MACE-MPA-0 (machine-learned potential) predicts that BaZrPd2Sb2 (space group P-3m1) has a K0 of 57 GPa. r2SCAN predicts that gold (space group Fm-3m, no. 225) has a K0 of 155 GPa. Experimentally, it has a bulk modulus of 167 GPa. SevenNet-l3i5 (machine-learned potential) gives FeZr5 (space group C2/m, no. 12) a K0 of 89 GPa. GFN1-xTB (tight binding) predicts that HgPb3Se4 (space group P1, no. 1) (remark: doubtful) has a K0 of 86 GPa. r2SCAN predicts that NbRu2Zn (space group Fm-3m) has a K0 of 233 GPa. r2SCAN gives Sc5Si4 (space group C2/m, no. 12) a K0 of 97 GPa. HSE06 gives Al4PtRu2 (space group R-3m, no. 166) a K0 of 180 GPa. r2SCAN gives SnCa6SiO2 (space group P4/mmm, no. 123) a K0 of 63 GPa. PET-OMat-S (machine-learned potential) gives Lu2GeSe (space group R-3m, no. 166) a K0 of 67 GPa. PBEsol gives HgPd2MgSr (space group I-4m2, no. 119) a K0 of 70 GPa. PBEsol gives Ru3Ni (space group Imm2) a K0 of 314 GPa. PBEsol predicts that Al6MnGe2 (space group P-62m, no. 189) (on the lattice of MnAl6Si2) has a K0 of 113 GPa.